NaRa4B3N6 [No. 229] | r²SCAN | field gradient Vzz (Na): 0.00 ×10²¹ V/m² | field gradient Vzz (Ra): -18.6 ×10²¹ V/m² | field gradient's asymmetry (Ra): 0.00 | field gradient Vzz (B): -3.36 ×10²¹ V/m² | field gradient's asymmetry (B): 0.00 | quadrupole coupling size (B): 3.30 MHz
Ti2NbRu3 [P4/mmm] | r²SCAN | states at the Fermi level per eV per atom of its element (Ti 3d): 0.32 | states at the Fermi level per eV per atom of its element (Nb 4d): 1.05 | states at the Fermi level per eV per atom of its element (Ru 4d): 0.29
CeAm2P3 [No. 71] | r2SCAN+rVV10 | theoretical whole band gap of the insulating spin: 0.58 eV
Ti2AuZn [No. 47] | r²SCAN | states at Fermi level with spin-orbit coupling: 0.64 per eV per atom
Sr2RhPt3Si4 [No. 115] | r²SCAN | states at Fermi level with spin-orbit coupling: 0.45 per eV per atom
La2PdAg3 [No. 25] | r²SCAN | colour CIELAB (L*): 76 | colour CIELAB (a*): 2 | colour CIELAB (b*): 7 | colour CIELAB (C*): 7
Ti2V2C3 [No. 12] | r²SCAN | states at the Fermi level per eV per atom of its element (Ti 3d): 0.35 | states at the Fermi level per eV per atom of its element (V 3d): 0.84 | states at the Fermi level per eV per atom of its element (C 2p): 0.059
Sr3Pd4Zn2 [C2/m] | r²SCAN | volume: 22.8 Å³ per atom
NdIr3B2 [No. 191] | r²SCAN | field gradient Vzz (B): -0.25 ×10²¹ V/m² | field gradient's asymmetry (B): 0.00 | quadrupole coupling size (B): 0.243 MHz | highest NQR line (B): 0.122 MHz
YSc2Cu [Immm] | r²SCAN | formation energy: -0.07 eV per atom
Heusler Co2MnSb | r²SCAN | electrons per atom (filled shells, Sb 5p): 3.8 | band centre from the Fermi level (filled shells, Sb 5p): -5.29 eV
LaZrIr2Al [No. 119] | r²SCAN | electrons per atom (filled shells, Ir 5d): 8.0 | band centre from the Fermi level (filled shells, Ir 5d): -3.03 eV | electrons per atom (filled shells, Al 3p): 2.1 | band centre from the Fermi level (filled shells, Al 3p): -3.28 eV